DFT results

α-Fe, (110) face, d_slab = 5.9 Å | DFT-PBEsol | spin polarization near the Fermi level -14.84 % | max. atomic spin moment ms 2.512 Bohr magnetons